DFT results

When an O atom (bonded to 1 In and 2 Ga; 1.87 Å from the defect) at interstitial H (charge -1; as a hydroxyl; nearest metals Ga at 2.3 Å, Ga at 2.6 Å, In at 2.7 Å, Ga at 2.8 Å and Ga at 3.1 Å) in amorphous In-Ga-O with In:Ga = 1:5 is calculated with DFT (r2SCAN) (remark: not checked against measurements; a learned potential made the glass; metals trap two of the electrons, and in HSE06 such forms are almost never as stable as charge +1; without the cell's charged background, about 0.2 eV higher per unit of positive charge; with the core hole its sign may differ), the initial-state ΔBE(O 1s) vs. the O mean in the defect-free film is -0.11 eV and the initial-state O 1s core-level binding energy shift relative to the same atom in the defect-free structure is 0.10 eV.